Formula  Symmetry  Theory  Result
Hg2PCl  Pmma  r2SCAN+rVV10  calculated direct band gap with SOC 1.48 eV
Cs5Rb3F8  R-3m  r2SCAN + spin-orbit coupling  spin-orbit-induced spin splitting in the valence band 0.00 meV; valence-band spin-splitting coefficient α 0.00 eV Å; spin-splitting energy ΔE (CB) 0.00 meV; conduction-band spin-splitting coefficient α 0.00 eV Å